DFT results

Formula, Space group, System, Theory, Remark, DOS within ~0.4 eV of E_F [states/eV per atom]
tantalum disilicide, P3₁12, "substitutional vanadium impurity at the silicon site, 1/18 substitution", r2SCAN+SOC, -, 0.321
Ca2Ag5Zn2, P4/mmm, "neutral Zn-on-Ca antisite (12-fold site), 36-atom cell", N12, -, 0.385
Al₃Pd₄Ti, R3̄m, -, DFT-PBEsol, -, 0.548
SnRhIrHf, I4̄m2, "substitutional iron impurity at the iridium site, Fe doping level: 20%", vdW-DF3-opt1, "doubtful: the average over energy may be far from the value at the Fermi level itself, and can even change the other way", 0.401